## AsP5 (space group Cm), sheet, 3 layers
rev-vdW-DF2 results
conduction-band effective mass: 0.17 mₑ

## In1 Mo2 O8 Rb1 (space group P-3m1, trigonal), neutral Rb_i center, supercell size: 36 atoms
r2SCAN meta-GGA results
displacement d_max of the most displaced host atom: 0.130 Å

## ordered Cd0.875Hg0.125S (space group P3m1, trigonal), neutral V_S center (site 8 of 8), 48-atom cell, chemical potentials of the pure elements
PET-OMat-S (machine-learned potential) results
defect formation enthalpy ΔH_f: 1.9 eV

## Cu2 Hg1 Se2 Sn1 Te2 (space group C2, monoclinic), Br_Se center, 1 in every 8 substituted
r2SCAN meta-GGA results
ΔE_sub: 0.2 eV

## S2 Se6 Ta1 W3 (space group P3m1, trigonal), N_S center (site 2 of 2), 1 in every 6 substituted
r²SCAN+D3(BJ) results
ΔE_sub: 1.9 eV

## Ag1 K1 P1 Rb1 (space group P21/m, monoclinic), neutral V_Ag center, 32-atom cell, chemical potentials of the pure elements
r2SCAN meta-GGA results
defect formation enthalpy ΔH_f: 1.6 eV

## Al4 Co3 (space group R-3m, rhombohedral)
WC results
remark: doubtful: it includes the strain energy of another functional's geometry
heat of formation: -0.5 eV atom⁻¹

## Ba1 Cd2 Hg2 Sr1 (space group Imm2, orthorhombic)
HSE06 hybrid DFT results
DOS near E_F (about ±0.4 eV): 0.600 states/eV per atom

## C1 N1(010) surface (space group Pnnm, orthorhombic), 7.9 Å slab
HSEsol results
remark: doubtful
electron work function: 4.3 eV

## MnMoP2 (space group P63/mmc), (11-20) surface, 8.0 Å film
GGA-PBEsol results
remark: doubtful
total magnetic moment per atom: 0.1 Bohr magnetons per atom

## Mo6 Se8 Y1 (space group R-3, rhombohedral), neutral V_Mo center, 30-atom cell, chemical potentials of the pure elements
HSE06 hybrid DFT results
remark: doubtful: it includes the strain energy of another functional's geometry
defect formation enthalpy ΔH_f: 2.5 eV

## Co1 Pt2(001) surface (space group I41/amd, tetragonal), 11.4 Å slab
r²SCAN+rVV10 results
remark: doubtful: it includes the strain energy of another functional's geometry
surface energy: 2.7 J/m2

## Ag1 Ti4 Zn1(110) surface (space group P4/mmm, tetragonal), 6.2 Å slab
SevenNet-l3i5 (machine-learned potential) results
surface energy: 1.3 J/m2

## Al2 Mg2 Se5 (space group P-3m1, trigonal), 2D sheet, layer count 2
GW (G0W0 from PBEsol) results
calculated band gap E_g: 2.7 eV

## wurtzite InN (space group P63mc), Mn substituting for In, 4.17% Mn
OFR2 results
remark: doubtful: the moment doesn't fit the electron count, so bands are partly filled on this k-mesh
net spin magnetization integrated over the cell: 3.75 μB
maximum atom-resolved spin moment: 3.319 μB

## Al3 Co1 Cu1 Rh1 (space group Amm2, orthorhombic)
GGA-PBEsol results
lowest ω_opt(Γ) (< 0 if imaginary): 85.86 cm^-1

## Mg4Zn4S3O2SeTe2 (space group Pmm2)
MS0 results
remark: doubtful: it includes the strain energy of another functional's geometry
Zn8S3O2SeTe2–Mg8S3O2SeTe2 mixing energy (Pmm2 endmembers as reference): 7.699 meV per atom

## Hf1 Pd2 Pt1(001) surface (space group Cmcm, orthorhombic), 9.2 Å slab
r²SCAN+SOC results
remark: doubtful: it includes the strain energy of another functional's geometry
surface energy: 1.7 J/m2

## Cu10 In1 Sn1 Zn8 (space group I4/mmm, tetragonal)
r2SCAN meta-GGA results
mass density: 8.631 g/cm³
average nearest-neighbor distance ⟨d_NN⟩: 2.558 Å
average bond length from In to its 14 closest atoms: 2.930 Å
average bond length from Sn to its 14 closest atoms: 2.933 Å

## Al3 Rh1 Sc3 Si2(10-10) surface (space group P-62m, hexagonal), 11.4 Å slab
r2SCAN meta-GGA results
surface energy: 1.6 J/m2

## Fe7CoB4 (space group Amm2), Mn substituting for Fe (site 2 of 5), 1 in 21
PET-OMat-S (machine-learned potential) results
ΔE_sub: 0.0 eV

## Sc4Bi2O (space group I4/mmm)
HSE06 hybrid DFT results
calculated band gap E_g: 0.0 eV

## Au1 P1 Sr1(100) surface (space group I41md, tetragonal), 10.7 Å slab
rev-vdW-DF2 results
remark: doubtful: it includes the strain energy of another functional's geometry
surface energy: 1.1 J/m2

## Ta2AlC MAX phase (space group P63/mmc, hexagonal)
r²SCAN+SOC results
DOS near E_F (about ±0.4 eV): 0.301 states/eV per atom

## V3GaO8 (space group Cm)
DFT-LDA results
remark: doubtful: the moment doesn't fit the electron count, so bands are partly filled on this k-mesh
maximum atom-resolved spin moment: 0.783 μB

## MgLaSn (space group I4/mmm), (100) surface, 4.5 Å film
r2SCAN meta-GGA results
surface energy: 1.0 J/m2

## N3 Y2 Zr2(001) surface (space group C2/m, monoclinic), 16.6 Å slab
r²SCAN+D3(BJ)-ATM+SOC results
calculated band gap E_g: 0.0 eV

## S3 Zr1 (space group P21/m, monoclinic), Co_S center (site 1 of 3), 1 in every 24 substituted
PBEsol+DMFT results
maximum PM-phase persistent d-shell moment: 1.703 μB
maximum equal-time d-shell moment: 1.964 μB

## Al6 Co1 Cu2 Ru1 (space group P3m1, trigonal)
SCAN+rVV10 results
DOS near E_F (about ±0.4 eV): 0.388 states/eV per atom

## Fe6BSi2 (space group P-62m)
GGA-PBEsol results
mass density: 7.133 g/cm³
average nearest-neighbor distance ⟨d_NN⟩: 2.234 Å
cell parameter a: 6.126 Å
lattice parameter c: 2.879 Å
average bond length from Si to its 9 closest atoms: 2.379 Å

## Al3 Ir2 Rh1 Zr3(10-10) surface (space group P-62m, hexagonal), 6.1 Å slab
GGA-PBEsol results
DOS near E_F (about ±0.2 eV): 0.803 states/eV per atom

## Ca1 In1 N1(110) surface (space group P4/nmm, tetragonal), 10.2 Å slab
HSE06 hybrid DFT results
remark: doubtful: it includes the strain energy of another functional's geometry
surface energy: 0.4 J/m2